Simulation summary

- Ce1 Cl5 Y1 (No. 11): r2SCAN+U magnetisation 0.13 T
- Al2 Ca1 Ni3 (No. 191): DFT (r2SCAN) resistivity times mean free path along worst axis 38.4 ×10⁻¹⁶ Ω m²
- B12 F12 K2 (No. 15): DFT (r2SCAN) elastic constant (C46) -1.6 GPa
- Nb1 Pd4 Pt1 (No. 65): DFT (r2SCAN) elastic constant (C11) 287 GPa, elastic constant (C12) 168 GPa, elastic constant (C13) 171 GPa, elastic constant (C22) 276 GPa, elastic constant (C23) 162 GPa, elastic constant (C33) 290 GPa
- Ba2 Hf1 N4 Zr1 (No. 99): DFT (r2SCAN) gap slope with pressure -14.9 meV/GPa, calculated gap slope with log volume 1.60 eV, calculated least direct gap slope with log volume 1.58 eV, hydrostatic bulk modulus 107 GPa
- YAgSe2 (P3m1): r2SCAN+rVV10 electron density of states mass 2.4 m_e, effective density of conduction states at 300 K 9.5e+19 per cm³, distance to the next conduction band 1.49 eV, hole mass 0.79 m_e, hole density of states mass 2.3 m_e, effective density of valence states at 300 K 8.8e+19 per cm³
- Hf3Ni2Cu4 (P-62m): DFT (r2SCAN) plasma frequency 3.84 eV, rms Fermi velocity 4.11 ×10⁵ m/s, resistivity times mean free path 14.3 ×10⁻¹⁶ Ω m², lowest plasma frequency 2.78 eV, highest plasma frequency 5.38 eV, resistivity times mean free path along best axis 8.20 ×10⁻¹⁶ Ω m²
- F4 Np1 (No. 15): hybrid DFT (HSE06) calculated least direct gap 3.90 eV